First-principles data

With r²SCAN+U, we obtain for Mg₅Zn₂NiO₈ [#123] (face: (0 0 1)) a surface energy weighted by Wulff facet area fractions of 1.00 J/m², a Wulff area ratio A_{hkl}/A_total for the dominant form of 65 %, an ECS flatness of 1.08, a Wulff shape elongation of 1, a degree of sphericity of the equilibrium crystal habit of 0.81 and an E_f of a 5 nm nanoparticle of -2.380 eV atom⁻¹.
With r²SCAN+rVV10, we obtain for Ta₃O₆N [#9] a ρ of 9.11 g/cm3, a signed distance to the hull of all other phases (positive above) of 79 meV atom⁻¹ and a cohesive energy (E_coh) of 7.48 eV atom⁻¹.